Simulation summary

Task: estimate the r²SCAN result for an O vacancy with 2 F atoms added near the interface between amorphous Al2O3 and β-Ga2O3(-201) (1.1 Å into β-Ga2O3 from interface 1) (remark: one site in one model; includes a wider rearrangement of the stack; not checked against measurements).
Answer: binding energy (positive if bound) relative to 2 separate atoms of interstitial F 4.5 Å into the β-Ga2O3 (Fermi level at the VBM of β-Ga2O3) 8.06 eV